DFT results

PBE gives the (11-20) surface of TaNbN2 (P-6m2) (4.5 Å film) a specific surface energy of 2.41 J/m2. LDA gives a (010)-oriented In$_2$SbAs surface (Cm) (20.1 Å thick film) (remark: doubtful: it includes the strain energy of another functional's geometry) a specific surface energy of 0.61 J/m2. PET-OMat-S (machine-learned potential) gives a (0001)-oriented β-tungsten disilicide surface (6.6 Å thick film) a specific surface energy of 1.75 J/m2. PBE predicts that the (0001) surface of boron subphosphide (B$_6$P) (R$\bar{3}$m) (7.9 Å thick film) has a specific surface energy of 2.81 J/m2. PBEsol predicts that a (010)-oriented TiTaSi$_4$ surface (Amm2) (5.3 Å thick film) has a specific surface energy of 2.16 J/m2. r2SCAN+rVV10 predicts that a (111)-oriented L12 Fe$_3$Ga surface (6.2 Å thick film) (remark: doubtful: it includes the strain energy of another functional's geometry) has a specific surface energy of 2.31 J/m2. PET-OMat-S (machine-learned potential) predicts that the C2GaV (11-20) surface (R3m) (9.9 Å slab) has a specific surface energy of 1.66 J/m2. LDA gives the (001) surface of Pt2Mo-type VNi2 (Immm) (11.3 Å film) (remark: doubtful: it includes the strain energy of another functional's geometry) a specific surface energy of 3.29 J/m2. PBEsol gives the (001) surface of Mg3Ru2 (P4132) (5.2 Å film) a specific surface energy of 1.59 J/m2. PBE predicts that the (100) surface of Ag2S (Cmcm) (9.2 Å film) has a specific surface energy of 0.14 J/m2. PET-OMat-S (machine-learned potential) predicts that the (11-20) surface of YTeCl (P63mc) (8.5 Å film) has a specific surface energy of 0.35 J/m2. LDA gives a (11$\bar{2}$0)-oriented wurtzite zinc selenide surface (4.0 Å thick film) a specific surface energy of 0.51 J/m2. Measurements on ZnSe (F-43m) find a surface energy of 0.6 J/m² ((110) face, fracture energy, fracture experiments).